compound, space group, system, lab value, functional, result
tetragonal Ba2 Ge4 In1 Pt2 Sn1, P4mm, -, -, HSEsol, D(E) averaged from about 0.4 eV below to about 0.4 eV above EF 0.281 states/eV per atom
RuPt7Al8, Pm-3m, -, -, PET-OMat-S (machine-learned potential), RuAl–PtAl mixing energy (Pm-3m endmembers as reference) -25.18 meV atom⁻¹; Poisson's ratio (Hill) 0.412
orthorhombic Ge1 Ir1(110), Pnma, 4.5 Å film, "bulk Ge1 Ir1 (B13, MnP type, Pnma): band gap 0 eV (a metal, no gap)", HSE03, computed bandgap energy 0.0 eV
orthorhombic Mo1 Si1 Ti1, Pnma, "point defect Re_{Mo}, 1 in 8", -, HSE06, D(E) averaged from about 0.4 eV below to about 0.4 eV above EF 0.384 states/eV per atom